Relaxed structures from a DFT study of V on W's site at the ⟨100⟩ edge dislocation in W (Im-3m)

They can include metastable forms and reference structures, such as a clean host or a free molecule. Learned potentials proposed many of the starting structures, and made any amorphous part.

The defect in the dipole's cell (VW587), relaxed in PBEsol with the first 382 atoms held:
588
Lattice="33.445 0 0 0.0809 31.2054 2.2307 0 0 8.9226" pbc="T T T"
W 15.821 0.064 2.232
W 12.425 0.322 2.232
W 24.232 1.835 2.231
W 20.968 1.888 2.232
W 27.504 1.912 2.231
W 30.802 2.045 2.232
W 17.658 2.068 2.232
W 0.664 2.185 2.232
W 3.999 2.333 2.232
W 14.274 2.309 2.232
W 7.396 2.539 2.232
W 10.779 2.627 2.232
W 22.636 4.068 2.231
W 25.859 4.076 2.231
W 19.402 4.161 2.232
W 29.096 4.163 2.231
W 16.137 4.323 2.232
W 32.348 4.284 2.231
W 2.171 4.414 2.232
W 12.809 4.541 2.233
W 5.481 4.56 2.232
W 8.957 4.834 2.232
W 21.084 6.326 2.231
W 24.266 6.288 2.231
W 27.449 6.329 2.231
W 17.896 6.437 2.232
W 30.641 6.422 2.231
W 0.392 6.541 2.232
W 14.69 6.59 2.232
W 3.595 6.667 2.232
W 11.393 6.681 2.233
W 6.807 6.814 2.232
W 22.718 8.534 2.231
W 25.854 8.534 2.232
W 19.59 8.608 2.232
W 28.993 8.598 2.231
W 16.487 8.743 2.232
W 32.126 8.707 2.232
W 1.792 8.837 2.232
W 13.454 8.913 2.232
W 4.85 8.987 2.232
W 7.802 9.185 2.233
W 10.563 9.183 2.232
W 21.205 10.814 2.231
W 24.3 10.77 2.231
W 27.401 10.803 2.231
W 18.135 10.932 2.232
W 30.495 10.9 2.231
W 0.12 11.032 2.232
W 15.109 11.109 2.232
W 3.159 11.185 2.232
W 12.132 11.34 2.232
W 6.156 11.366 2.233
W 9.147 11.52 2.232
W 22.769 13.034 2.231
W 25.846 13.027 2.231
W 19.71 13.134 2.232
W 28.918 13.105 2.231
W 31.969 13.237 2.232
W 16.683 13.304 2.232
W 13.679 13.516 2.232
W 21.245 15.331 2.231
W 24.306 15.262 2.231
W 27.367 15.314 2.231
W 30.408 15.446 2.232
W 18.22 15.505 2.232
W 15.21 15.702 2.232
W 22.773 17.513 2.232
W 25.827 17.508 2.231
W 28.854 17.647 2.232
W 19.751 17.691 2.232
W 16.747 17.902 2.232
W 24.283 19.686 2.232
W 27.274 19.84 2.231
W 21.297 19.866 2.232
W 18.321 20.097 2.232
W 22.867 22.024 2.232
W 25.628 22.022 2.231
W 19.975 22.294 2.232
W 16.943 22.464 2.232
W 26.622 24.393 2.232
W 22.036 24.525 2.231
W 18.74 24.617 2.232
W 24.471 26.372 2.232
W 27.949 26.646 2.232
W 20.621 26.665 2.232
W 17.293 26.883 2.232
W 22.651 28.58 2.232
W 26.033 28.667 2.232
W 19.156 28.898 2.232
W 29.43 28.874 2.232
W 15.771 29.138 2.232
W 24.314 30.817 2.231
W 21.004 30.885 2.232
W 27.634 30.936 2.232
W 17.608 31.142 2.232
W 30.98 31.095 2.232
W 14.101 0.205 4.463
W 22.601 1.844 4.462
W 25.863 1.861 4.462
W 19.317 1.969 4.462
W 29.15 1.976 4.462
W 32.454 2.115 4.462
W 15.971 2.182 4.463
W 2.324 2.257 4.463
W 5.684 2.424 4.463
W 12.457 2.529 4.462
W 9.075 2.605 4.463
W 21.022 4.102 4.462
W 24.245 4.059 4.462
W 27.475 4.113 4.462
W 17.77 4.238 4.462
W 30.719 4.221 4.462
W 0.532 4.348 4.462
W 14.488 4.428 4.463
W 3.808 4.481 4.462
W 7.179 4.674 4.463
W 10.594 4.912 4.462
W 22.674 6.297 4.462
W 25.855 6.3 4.462
W 19.489 6.374 4.462
W 29.042 6.37 4.462
W 16.29 6.512 4.463
W 32.237 6.48 4.462
W 1.988 6.603 4.462
W 5.187 6.731 4.463
W 13.061 6.655 4.463
W 8.479 6.904 4.462
W 24.284 8.525 4.462
W 21.151 8.563 4.462
W 27.423 8.559 4.462
W 30.56 8.65 4.462
W 18.032 8.67 4.462
W 0.24 8.77 4.463
W 14.951 8.826 4.463
W 3.329 8.908 4.463
W 11.968 9.009 4.462
W 6.335 9.067 4.464
W 9.197 9.36 4.463
W 22.75 10.782 4.462
W 25.85 10.777 4.462
W 28.95 10.845 4.462
W 19.666 10.865 4.462
W 16.614 11.014 4.463
W 32.033 10.962 4.462
W 1.644 11.107 4.463
W 13.614 11.212 4.463
W 4.661 11.273 4.463
W 7.637 11.475 4.463
W 10.658 11.481 4.463
W 24.307 13.019 4.462
W 21.236 13.073 4.462
W 27.384 13.057 4.462
W 18.192 13.211 4.462
W 30.446 13.166 4.462
W 0.043 13.313 4.463
W 15.179 13.408 4.463
W 12.176 13.619 4.463
W 22.773 15.28 4.462
W 25.84 15.273 4.462
W 19.729 15.409 4.462
W 28.889 15.375 4.462
W 16.715 15.603 4.463
W 24.299 17.484 4.462
W 21.254 17.587 4.462
W 27.344 17.567 4.462
W 18.251 17.799 4.463
W 22.772 19.725 4.462
W 25.793 19.731 4.462
W 28.769 19.934 4.463
W 19.815 19.994 4.463
W 16.815 20.193 4.462
W 24.233 21.846 4.462
W 27.095 22.14 4.462
W 21.462 22.197 4.463
W 18.479 22.38 4.463
W 24.951 24.303 4.463
W 28.242 24.476 4.462
W 20.368 24.551 4.462
W 17.139 24.695 4.463
W 22.834 26.295 4.463
W 26.25 26.533 4.463
W 18.942 26.778 4.462
W 24.354 28.601 4.462
W 20.972 28.678 4.463
W 27.746 28.783 4.462
W 17.459 29.025 4.463
W 22.663 30.819 4.462
W 25.969 30.86 4.463
W 19.329 31.001 4.462
W 29.31 31.017 4.463
W 15.821 0.064 6.694
W 12.425 0.322 6.694
W 24.232 1.835 6.693
W 20.968 1.888 6.693
W 27.504 1.912 6.693
W 30.802 2.045 6.693
W 17.658 2.068 6.693
W 0.664 2.185 6.693
W 3.999 2.333 6.693
W 14.274 2.309 6.694
W 7.396 2.539 6.694
W 10.779 2.627 6.694
W 22.636 4.068 6.693
W 25.859 4.076 6.693
W 19.402 4.161 6.693
W 29.096 4.163 6.693
W 16.137 4.323 6.693
W 32.348 4.284 6.693
W 2.171 4.414 6.693
W 12.809 4.541 6.694
W 5.481 4.56 6.694
W 8.957 4.834 6.694
W 21.084 6.326 6.693
W 24.266 6.288 6.693
W 27.449 6.329 6.693
W 17.896 6.437 6.693
W 30.641 6.422 6.693
W 0.392 6.541 6.693
W 14.69 6.59 6.693
W 3.595 6.667 6.693
W 11.393 6.681 6.694
W 6.807 6.814 6.693
W 22.718 8.534 6.693
W 25.854 8.534 6.693
W 19.59 8.608 6.693
W 28.993 8.598 6.693
W 16.487 8.743 6.693
W 32.126 8.707 6.693
W 1.792 8.837 6.693
W 13.454 8.913 6.693
W 4.85 8.987 6.694
W 7.802 9.185 6.694
W 10.563 9.183 6.694
W 21.205 10.814 6.693
W 24.3 10.77 6.692
W 27.401 10.803 6.693
W 18.135 10.932 6.693
W 30.495 10.9 6.693
W 0.12 11.032 6.693
W 15.109 11.109 6.693
W 3.159 11.185 6.693
W 12.132 11.34 6.693
W 6.156 11.366 6.694
W 9.147 11.52 6.694
W 22.769 13.034 6.693
W 25.846 13.027 6.693
W 19.71 13.134 6.693
W 28.918 13.105 6.693
W 31.969 13.237 6.693
W 16.683 13.304 6.693
W 13.679 13.516 6.694
W 21.245 15.331 6.693
W 24.306 15.262 6.693
W 27.367 15.314 6.692
W 30.408 15.446 6.693
W 18.22 15.505 6.693
W 15.21 15.702 6.693
W 22.773 17.513 6.693
W 25.827 17.508 6.693
W 28.854 17.647 6.693
W 19.751 17.691 6.693
W 16.747 17.902 6.693
W 24.283 19.686 6.693
W 27.274 19.84 6.693
W 21.297 19.866 6.693
W 18.321 20.097 6.693
W 22.867 22.024 6.693
W 25.628 22.022 6.692
W 19.975 22.294 6.693
W 16.943 22.464 6.693
W 26.622 24.393 6.693
W 22.036 24.525 6.692
W 18.74 24.617 6.693
W 24.471 26.372 6.693
W 27.949 26.646 6.693
W 20.621 26.665 6.693
W 17.293 26.883 6.693
W 22.651 28.58 6.693
W 26.033 28.667 6.693
W 19.156 28.898 6.693
W 29.43 28.874 6.694
W 15.771 29.138 6.694
W 24.314 30.817 6.693
W 21.004 30.885 6.693
W 27.634 30.936 6.693
W 17.608 31.142 6.693
W 30.98 31.095 6.693
W 14.101 0.205 8.925
W 22.601 1.844 8.924
W 25.863 1.861 8.924
W 19.317 1.969 8.924
W 29.15 1.976 8.924
W 32.454 2.115 8.924
W 15.971 2.182 8.924
W 2.324 2.257 8.924
W 5.684 2.424 8.925
W 12.457 2.529 8.924
W 9.075 2.605 8.925
W 21.022 4.102 8.924
W 24.245 4.059 8.924
W 27.475 4.113 8.924
W 17.77 4.238 8.924
W 30.719 4.221 8.924
W 0.532 4.348 8.924
W 14.488 4.428 8.925
W 3.808 4.481 8.924
W 7.179 4.674 8.924
W 10.594 4.912 8.924
W 22.674 6.297 8.924
W 25.855 6.3 8.924
W 19.489 6.374 8.924
W 29.042 6.37 8.923
W 16.29 6.512 8.924
W 32.237 6.48 8.924
W 1.988 6.603 8.924
W 5.187 6.731 8.925
W 13.061 6.655 8.925
W 8.479 6.904 8.924
W 24.284 8.525 8.924
W 21.151 8.563 8.924
W 27.423 8.559 8.924
W 30.56 8.65 8.924
W 18.032 8.67 8.924
W 0.24 8.77 8.924
W 14.951 8.826 8.924
W 3.329 8.908 8.924
W 11.968 9.009 8.924
W 6.335 9.067 8.925
W 9.196 9.36 8.925
W 22.75 10.782 8.924
W 25.85 10.777 8.924
W 28.95 10.845 8.924
W 19.666 10.865 8.924
W 16.614 11.014 8.925
W 32.033 10.962 8.924
W 1.644 11.107 8.925
W 13.614 11.212 8.924
W 4.661 11.273 8.925
W 7.637 11.475 8.925
W 10.658 11.481 8.925
W 24.307 13.019 8.924
W 21.236 13.073 8.924
W 27.384 13.057 8.924
W 18.192 13.211 8.924
W 30.446 13.166 8.924
W 0.043 13.313 8.925
W 15.179 13.408 8.924
W 12.176 13.619 8.925
W 22.773 15.28 8.924
W 25.84 15.273 8.924
W 19.729 15.409 8.924
W 28.889 15.375 8.924
W 16.715 15.603 8.924
W 24.299 17.484 8.923
W 21.254 17.587 8.923
W 27.344 17.567 8.923
W 18.251 17.799 8.923
W 22.772 19.725 8.923
W 25.793 19.731 8.923
W 28.769 19.934 8.923
W 19.815 19.994 8.923
W 16.815 20.193 8.923
W 24.233 21.846 8.923
W 27.095 22.14 8.923
W 21.462 22.197 8.924
W 18.479 22.38 8.923
W 24.951 24.303 8.924
W 28.242 24.476 8.923
W 20.368 24.551 8.923
W 17.139 24.695 8.923
W 22.834 26.295 8.924
W 26.25 26.533 8.923
W 18.942 26.778 8.923
W 24.354 28.601 8.923
W 20.972 28.678 8.924
W 27.746 28.783 8.923
W 17.459 29.025 8.923
W 22.663 30.819 8.923
W 25.969 30.86 8.923
W 19.329 31.001 8.923
W 29.31 31.017 8.923
W 2.45 0.11 2.232
W 5.795 0.268 2.232
W 9.115 0.388 2.233
W 1.557 13.393 2.232
W 4.576 13.56 2.233
W 7.603 13.699 2.233
W 10.657 13.694 2.233
W 33.438 15.604 2.232
W 3.023 15.762 2.233
W 6.063 15.895 2.233
W 9.123 15.947 2.233
W 12.183 15.876 2.232
W 31.874 17.815 2.232
W 1.462 17.972 2.232
W 4.513 18.104 2.233
W 13.718 18.073 2.232
W 7.582 18.182 2.233
W 10.658 18.175 2.233
W 30.272 20.022 2.232
W 33.312 20.175 2.232
W 2.94 20.31 2.233
W 15.294 20.275 2.232
W 6.028 20.41 2.239
W 9.125 20.44 2.234
W 12.222 20.394 2.232
W 28.58 22.219 2.232
W 31.64 22.37 2.232
W 1.308 22.499 2.233
W 4.449 22.607 2.247
W 13.837 22.599 2.232
W 7.564 22.672 2.247
W 10.708 22.672 2.233
W 29.835 24.54 2.232
W 33.041 24.665 2.232
W 2.795 24.78 2.234
W 15.532 24.769 2.232
W 5.981 24.867 2.24
W 9.158 24.914 2.234
W 12.342 24.879 2.233
W 31.26 26.792 2.232
W 1.086 26.92 2.233
W 4.336 27.039 2.233
W 14.026 27.045 2.232
W 7.569 27.127 2.233
W 10.791 27.136 2.233
W 32.767 29.021 2.232
W 2.63 29.159 2.233
W 5.925 29.293 2.233
W 12.46 29.318 2.232
W 9.196 29.368 2.233
W 0.783 0.035 4.463
W 4.12 0.188 4.463
W 7.46 0.344 4.463
W 10.766 0.387 4.463
W 3.068 13.476 4.463
W 6.086 13.64 4.463
W 9.13 13.724 4.463
W 31.923 15.524 4.463
W 1.508 15.685 4.463
W 4.541 15.835 4.463
W 13.7 15.798 4.463
W 7.59 15.937 4.463
W 10.655 15.929 4.463
W 30.363 17.733 4.462
W 33.389 17.896 4.462
W 2.988 18.047 4.463
W 15.237 17.996 4.462
W 12.191 18.135 4.463
W 6.046 18.156 4.463
W 9.118 18.195 4.463
W 31.787 20.101 4.462
W 1.4 20.246 4.463
W 13.762 20.342 4.463
W 4.49 20.377 4.463
W 7.567 20.447 4.463
W 10.676 20.427 4.463
W 30.102 22.299 4.462
W 33.193 22.437 4.463
W 15.397 22.537 4.463
W 2.882 22.556 4.463
V 6.008 22.644 4.463
W 12.276 22.643 4.463
W 9.134 22.681 4.463
W 31.443 24.603 4.463
W 1.197 24.724 4.463
W 4.401 24.817 4.464
W 13.938 24.833 4.462
W 7.563 24.889 4.463
W 10.752 24.907 4.463
W 29.622 26.726 4.463
W 32.901 26.857 4.463
W 2.718 26.978 4.463
W 15.659 26.969 4.463
W 5.955 27.086 4.463
W 9.179 27.141 4.463
W 12.405 27.103 4.463
W 31.106 28.95 4.462
W 0.978 29.089 4.463
W 4.281 29.227 4.463
W 14.111 29.237 4.463
W 7.565 29.342 4.463
W 10.827 29.361 4.463
W 32.648 31.169 4.462
W 2.45 0.11 6.693
W 5.795 0.269 6.694
W 9.115 0.388 6.694
W 1.557 13.393 6.694
W 4.576 13.56 6.694
W 7.603 13.699 6.694
W 10.657 13.694 6.694
W 33.438 15.604 6.693
W 3.023 15.762 6.693
W 6.063 15.895 6.694
W 9.123 15.947 6.693
W 12.183 15.876 6.693
W 31.874 17.815 6.693
W 1.462 17.972 6.693
W 4.513 18.104 6.694
W 13.718 18.073 6.693
W 7.582 18.183 6.693
W 10.658 18.175 6.693
W 30.272 20.022 6.693
W 33.312 20.175 6.693
W 2.94 20.31 6.693
W 15.294 20.275 6.693
W 6.028 20.41 6.688
W 9.125 20.44 6.693
W 12.222 20.394 6.693
W 28.58 22.22 6.693
W 31.64 22.37 6.693
W 1.308 22.499 6.693
W 4.449 22.608 6.679
W 13.838 22.599 6.693
W 7.563 22.671 6.68
W 10.708 22.672 6.693
W 29.835 24.54 6.693
W 33.041 24.665 6.693
W 2.795 24.78 6.693
W 15.532 24.769 6.693
W 5.981 24.867 6.687
W 9.159 24.914 6.693
W 12.342 24.879 6.694
W 31.26 26.792 6.693
W 1.086 26.92 6.693
W 4.336 27.039 6.693
W 14.026 27.045 6.693
W 7.569 27.127 6.694
W 10.791 27.136 6.693
W 32.767 29.021 6.693
W 2.63 29.159 6.693
W 5.926 29.292 6.693
W 12.46 29.318 6.693
W 9.196 29.369 6.693
W 0.783 0.035 8.924
W 4.12 0.188 8.924
W 7.46 0.344 8.924
W 10.766 0.387 8.925
W 3.068 13.475 8.924
W 6.086 13.64 8.925
W 9.13 13.723 8.925
W 31.923 15.524 8.924
W 1.507 15.684 8.924
W 4.541 15.833 8.924
W 13.7 15.798 8.924
W 7.59 15.935 8.925
W 10.656 15.928 8.924
W 30.362 17.733 8.924
W 33.389 17.895 8.924
W 2.985 18.042 8.924
W 15.237 17.996 8.924
W 12.192 18.135 8.924
W 6.046 18.151 8.925
W 9.121 18.189 8.924
W 31.787 20.101 8.924
W 1.4 20.246 8.924
W 13.762 20.342 8.924
W 4.482 20.362 8.924
W 7.577 20.43 8.924
W 10.675 20.427 8.925
W 30.102 22.299 8.924
W 33.194 22.437 8.924
W 15.397 22.537 8.924
W 2.879 22.556 8.925
W 6.007 22.646 8.925
W 12.274 22.643 8.924
W 9.136 22.681 8.925
W 31.443 24.603 8.924
W 1.198 24.724 8.924
W 4.39 24.833 8.925
W 13.938 24.833 8.924
W 7.571 24.903 8.925
W 10.751 24.907 8.924
W 29.622 26.726 8.924
W 32.901 26.857 8.924
W 2.713 26.983 8.924
W 15.659 26.968 8.924
W 5.955 27.09 8.925
W 9.183 27.145 8.925
W 12.405 27.103 8.924
W 31.106 28.95 8.924
W 0.977 29.09 8.924
W 4.28 29.229 8.924
W 14.111 29.237 8.924
W 7.566 29.344 8.924
W 10.827 29.362 8.924
W 32.648 31.17 8.924

The defect in the perfect supercell (VW251), relaxed in PBEsol with the first 46 atoms held:
252
Lattice="22.0824 0 0 11.0412 20.0759 0 0 0 8.9226" pbc="T T T"
W 11.041 2.231 0
W 11.041 6.692 0
W 9.464 8.923 0
W 12.619 8.923 0
W 17.35 11.153 0
W 20.505 11.153 0
W 23.66 11.153 0
W 26.814 11.153 0
W 22.082 13.384 0
W 22.082 17.845 0
W 11.041 0 2.231
W 11.041 4.461 2.231
W 9.464 6.692 2.231
W 12.619 6.692 2.231
W 7.887 8.923 2.231
W 11.041 8.923 2.231
W 14.196 8.923 2.231
W 18.928 11.153 2.231
W 22.082 11.153 2.231
W 25.237 11.153 2.231
W 20.505 13.384 2.231
W 23.66 13.384 2.231
W 22.082 15.615 2.231
W 11.041 2.231 4.461
W 11.041 6.692 4.461
W 9.464 8.923 4.461
W 12.619 8.923 4.461
W 17.35 11.153 4.461
W 20.505 11.153 4.461
W 23.66 11.153 4.461
W 26.814 11.153 4.461
W 22.082 13.384 4.461
W 22.082 17.845 4.461
W 11.041 0 6.692
W 11.041 4.461 6.692
W 9.464 6.692 6.692
W 12.619 6.692 6.692
W 7.887 8.923 6.692
W 11.041 8.923 6.692
W 14.196 8.923 6.692
W 18.928 11.153 6.692
W 22.082 11.153 6.692
W 25.237 11.153 6.692
W 20.505 13.384 6.692
W 23.66 13.384 6.692
W 22.082 15.615 6.692
V 0.001 0 0
W 6.307 0 0
W 9.463 0 0
W 12.619 0 0
W 15.775 0 0
W 18.939 0 0
W 1.565 2.213 -0.001
W 4.729 2.228 0
W 7.885 2.23 0
W 14.197 2.23 0
W 17.354 2.228 0
W 20.517 2.213 0
W 3.15 4.454 0
W 6.307 4.46 0
W 9.463 4.461 0
W 12.619 4.461 0
W 15.775 4.46 0
W 18.933 4.453 0
W 22.082 4.454 0
W 4.731 6.69 0
W 7.886 6.692 0
W 14.196 6.692 0
W 17.352 6.69 0
W 20.506 6.688 0
W 23.659 6.688 0
W 6.309 8.922 0
W 15.774 8.922 0
W 18.928 8.921 0
W 22.082 8.921 0
W 25.237 8.921 0
W 7.887 11.155 0
W 11.041 11.155 0
W 14.196 11.154 0
W 9.465 13.387 0
W 12.618 13.387 0
W 15.772 13.386 0
W 18.927 13.384 0
W 25.237 13.384 0
W 28.393 13.386 0
W 11.041 15.621 -0.001
W 14.191 15.622 -0.001
W 17.348 15.616 0
W 20.504 15.615 0
W 23.66 15.615 0
W 26.817 15.616 0
W 29.974 15.622 0
W 15.77 17.848 -0.001
W 18.926 17.846 0
W 25.238 17.846 0
W 28.395 17.848 0
W 12.607 17.863 -0.001
W 31.558 17.863 -0.001
W 1.565 0 2.216
W 4.728 0 2.23
W 7.885 0 2.23
W 14.197 0 2.231
W 17.354 0 2.23
W 20.517 0 2.217
W 3.15 2.226 2.229
W 6.307 2.229 2.23
W 9.463 2.23 2.231
W 12.619 2.23 2.231
W 15.775 2.229 2.231
W 18.933 2.227 2.229
W 22.082 2.222 2.224
W 4.729 4.458 2.23
W 7.885 4.461 2.231
W 14.197 4.461 2.231
W 17.353 4.458 2.23
W 20.507 4.457 2.23
W 23.658 4.457 2.23
W 6.308 6.691 2.231
W 15.774 6.691 2.231
W 18.929 6.689 2.23
W 22.082 6.69 2.23
W 25.236 6.689 2.23
W 17.351 8.922 2.231
W 20.505 8.921 2.23
W 23.66 8.921 2.23
W 26.814 8.922 2.231
W 6.309 11.154 2.231
W 9.464 11.155 2.23
W 12.618 11.155 2.23
W 15.773 11.154 2.231
W 7.888 13.387 2.23
W 11.041 13.386 2.23
W 14.195 13.387 2.23
W 17.349 13.385 2.23
W 26.815 13.385 2.23
W 9.465 15.618 2.23
W 12.617 15.618 2.23
W 15.77 15.617 2.23
W 18.926 15.615 2.231
W 25.238 15.615 2.231
W 28.394 15.617 2.23
W 14.191 17.849 2.229
W 17.348 17.846 2.23
W 20.504 17.846 2.231
W 23.66 17.846 2.231
W 26.817 17.846 2.23
W 29.974 17.849 2.229
W 11.041 17.854 2.224
W 0 0 4.461
W 3.146 0 4.461
W 6.305 0 4.461
W 9.463 0 4.461
W 12.619 0 4.461
W 15.777 0 4.461
W 18.937 0 4.461
W 1.575 2.229 4.461
W 4.728 2.228 4.461
W 7.885 2.23 4.461
W 14.197 2.23 4.461
W 17.355 2.228 4.461
W 20.508 2.228 4.461
W 3.153 4.459 4.461
W 6.307 4.46 4.461
W 9.463 4.461 4.461
W 12.619 4.461 4.461
W 15.775 4.46 4.461
W 18.929 4.459 4.461
W 22.082 4.459 4.461
W 4.731 6.69 4.461
W 7.886 6.691 4.461
W 14.197 6.691 4.461
W 17.351 6.69 4.461
W 20.505 6.69 4.461
W 23.659 6.69 4.461
W 6.309 8.922 4.461
W 15.774 8.922 4.461
W 18.928 8.921 4.461
W 22.082 8.921 4.461
W 25.237 8.921 4.461
W 7.887 11.155 4.461
W 11.041 11.154 4.461
W 14.196 11.154 4.461
W 9.464 13.386 4.461
W 12.618 13.386 4.461
W 15.772 13.385 4.461
W 18.927 13.384 4.461
W 25.238 13.384 4.461
W 28.392 13.385 4.461
W 11.041 15.617 4.461
W 14.194 15.617 4.461
W 17.348 15.616 4.461
W 20.504 15.615 4.461
W 23.66 15.615 4.461
W 26.816 15.616 4.461
W 29.97 15.617 4.461
W 12.616 17.847 4.46
W 15.769 17.847 4.461
W 18.926 17.846 4.461
W 25.238 17.846 4.461
W 28.396 17.847 4.461
W 31.549 17.847 4.461
W 1.565 0 6.705
W 4.728 0 6.692
W 7.885 0 6.692
W 14.197 0 6.692
W 17.355 0 6.692
W 20.518 0 6.706
W 3.15 2.227 6.693
W 6.307 2.229 6.692
W 9.463 2.23 6.692
W 12.619 2.23 6.692
W 15.776 2.229 6.692
W 18.933 2.226 6.693
W 22.082 2.222 6.698
W 4.729 4.459 6.692
W 7.885 4.461 6.692
W 14.197 4.46 6.692
W 17.353 4.458 6.692
W 20.507 4.457 6.692
W 23.658 4.457 6.692
W 6.308 6.691 6.692
W 15.774 6.691 6.692
W 18.929 6.689 6.693
W 22.082 6.69 6.692
W 25.236 6.689 6.692
W 17.351 8.922 6.692
W 20.505 8.921 6.692
W 23.66 8.921 6.692
W 26.814 8.922 6.692
W 6.309 11.154 6.692
W 9.464 11.155 6.692
W 12.618 11.154 6.692
W 15.773 11.154 6.692
W 7.888 13.387 6.692
W 11.041 13.386 6.692
W 14.195 13.386 6.692
W 17.349 13.385 6.692
W 26.815 13.385 6.692
W 9.465 15.618 6.692
W 12.617 15.618 6.692
W 15.77 15.617 6.692
W 18.926 15.615 6.692
W 25.238 15.615 6.692
W 28.394 15.617 6.692
W 14.191 17.849 6.692
W 17.348 17.846 6.692
W 20.504 17.845 6.692
W 23.66 17.846 6.692
W 26.816 17.846 6.692
W 29.974 17.849 6.693
W 11.041 17.854 6.698
W 3.143 0 8.922
